Simulation summary

## Mn₂TiSnO₆ [R3]
r2SCAN+U results
elastic constant (C15): 5.5 GPa

## Ta4Nb [I4/m]
r2SCAN results
elastic constant (C16): 2.8 GPa

## Ca₂Pd₃Au [R3̄m]
r2SCAN results
elastic constant (C11): 160 GPa
elastic constant (C12): 71.2 GPa
elastic constant (C13): 71.5 GPa
elastic constant (C33): 180 GPa
elastic constant (C44): 37.0 GPa
elastic constant (C14): 11.3 GPa

## Ba₅Mg₂Sb₅F [Cmcm]
r2SCAN+rVV10 results
elastic constant (C44): 22.4 GPa
elastic constant (C55): 35.0 GPa
elastic constant (C66): 25.8 GPa

## Y₂IrSn [P2₁/m]
r2SCAN results
elastic constant (C46): 5.4 GPa

## Sc₅PtAg₄ [P4/mmm]
r2SCAN results
elastic constant (C11): 134 GPa
elastic constant (C12): 82.6 GPa
elastic constant (C13): 81.0 GPa
elastic constant (C33): 127 GPa
elastic constant (C44): 47.5 GPa
elastic constant (C66): 45.2 GPa

## K4UO2(CO3)3 [C2/c]
r2SCAN results
elastic constant (C46): -5.8 GPa

## ScSn [Cmcm]
r2SCAN results
elastic constant (C44): 9.5 GPa
elastic constant (C55): 77.5 GPa
elastic constant (C66): 30.6 GPa

## BaSrCaAu₂ [C2/m]
r2SCAN results
elastic constant (C44): 14.6 GPa
elastic constant (C55): 12.0 GPa
elastic constant (C66): 13.2 GPa
elastic constant (C15): 0.0 GPa
elastic constant (C25): 1.3 GPa
elastic constant (C35): -3.1 GPa

## ZnIn₂SeS₃ [P1]
r2SCAN+rVV10 results
elastic constant (C45): -0.5 GPa
elastic constant (C46): 0.4 GPa
elastic constant (C56): 0.4 GPa

## B2 LaCd
r2SCAN results
elastic constant (C11): 58.6 GPa
elastic constant (C12): 40.8 GPa
elastic constant (C44): 29.7 GPa

## Ni₂MnTe₃ [P2₁/m]
r2SCAN+rVV10 results
elastic constant (C11): 43.1 GPa
elastic constant (C12): 22.1 GPa
elastic constant (C13): 20.1 GPa
elastic constant (C22): 66.6 GPa
elastic constant (C23): 15.2 GPa
elastic constant (C33): 72.6 GPa

## La3Y2Ga3O12 [Ia-3d]
r2SCAN results
elastic constant (C11): 241 GPa
elastic constant (C12): 90.8 GPa
elastic constant (C44): 56.7 GPa

## BaPdZrTe₃ [P2₁/m]
r2SCAN+rVV10 results
elastic constant (C46): 0.7 GPa

## Nb3Mn8Ga [P3m1]
r2SCAN results
elastic constant (C11): 193 GPa
elastic constant (C12): 14.4 GPa
elastic constant (C13): 37.6 GPa
elastic constant (C33): 238 GPa
elastic constant (C44): 71.6 GPa
elastic constant (C14): 3.5 GPa

## C₄H₁₄N₂O₁₀Te₂V₂ [P1̄]
r2SCAN+U+rVV10 results
elastic constant (C24): -6.4 GPa
elastic constant (C25): -5.3 GPa
elastic constant (C26): 0.1 GPa
elastic constant (C34): -6.5 GPa
elastic constant (C35): -0.3 GPa
elastic constant (C36): 4.4 GPa

## η-UO₃
r2SCAN results
elastic constant (C11): 163 GPa
elastic constant (C12): 74.4 GPa
elastic constant (C13): 55.8 GPa
elastic constant (C22): 138 GPa
elastic constant (C23): 51.1 GPa
elastic constant (C33): 134 GPa

## WFePt₄ [P4/mmm]
r2SCAN results
elastic constant (C11): 442 GPa
elastic constant (C12): 116 GPa
elastic constant (C13): 203 GPa
elastic constant (C33): 362 GPa
elastic constant (C44): 102 GPa
elastic constant (C66): 69.4 GPa

## VRh₄Zn₂Ge [P4/mmm]
r2SCAN results
elastic constant (C11): 323 GPa
elastic constant (C12): 131 GPa
elastic constant (C13): 180 GPa
elastic constant (C33): 281 GPa
elastic constant (C44): 94.8 GPa
elastic constant (C66): 59.2 GPa

## PdTe₂ [Cmce]
r2SCAN+rVV10 results
remark: elastically unstable
elastic constant (C44): -3.7 GPa
elastic constant (C55): 27.0 GPa
elastic constant (C66): 25.4 GPa

## BaCr(PO₄)₂ [C2/m]
r2SCAN+U results
elastic constant (C11): 113 GPa
elastic constant (C12): 57.5 GPa
elastic constant (C13): 24.1 GPa
elastic constant (C22): 227 GPa
elastic constant (C23): 60.6 GPa
elastic constant (C33): 129 GPa

## SrCuAl₂Si [I4mm]
r2SCAN results
elastic constant (C11): 139 GPa
elastic constant (C12): 51.3 GPa
elastic constant (C13): 43.9 GPa
elastic constant (C33): 143 GPa
elastic constant (C44): 71.3 GPa
elastic constant (C66): 63.3 GPa

## Li₂SiO₃ [Cmc2₁]
r2SCAN results
elastic constant (C44): 76.1 GPa
elastic constant (C55): 57.4 GPa
elastic constant (C66): 42.0 GPa

## wurtzite-derived Zn₃MoN₄
r2SCAN results
elastic constant (C11): 252 GPa
elastic constant (C12): 123 GPa
elastic constant (C13): 106 GPa
elastic constant (C22): 249 GPa
elastic constant (C23): 106 GPa
elastic constant (C33): 273 GPa